Computed values

NaHg<sub>2</sub>GaS<sub>4</sub> (I-42m), (001) plane strained biaxially by +2.25%, remaining dimensions unchanged | SOGGA | electron effective mass: 0.11 m_e
CuCd<sub>2</sub>InS<sub>4</sub> (Cm) | r2SCAN meta-GGA (remark: doubtful: the gap is so narrow that the bands may be inverted) | electron effective mass: 0.09 m_e
scheelite-type YVO<sub>4</sub>, +2.4% isotropic strain within the (100) plane | OFR2 (remark: doubtful) | electron effective mass: 2.90 m_e
Hg<sub>3</sub>Al<sub>2</sub>Se<sub>6</sub> (R3) | DFT (PBEsol) | electron effective mass: 0.10 m_e
spinel ZnGa2O4 (Fd-3m), +0.5% biaxial strain in the (001) plane | DFT (PBEsol) | electron effective mass: 0.23 m_e
GeFBr (P2<sub>1</sub>/m) | DFT-LDA | electron effective mass: 0.31 m_e
CsCl-type CsBr (Pm-3m), -0.8% biaxial strain in the (110) plane | DFT-LDA | electron effective mass: 0.49 m_e
Sr<sub>5</sub>N<sub>2</sub>SeS (Cm) | GLLB-SC | electron effective mass: 0.34 m_e
H<sub>2</sub>MgF<sub>4</sub> (C2/m) | r2SCAN-L | electron effective mass: 0.54 m_e
Na<sub>2</sub>CaBr<sub>4</sub> (I4/mmm) | HSE06 hybrid DFT | electron effective mass: 0.41 m_e
Au<sub>2</sub>CdSiSeTe<sub>3</sub> (P1) | EV93 | electron effective mass: 0.35 m_e
TaNbI<sub>6</sub>Br<sub>2</sub> (C2) | DFT-LDA (remark: doubtful: the gap is so narrow that the bands may be inverted) | electron effective mass: 1.40 m_e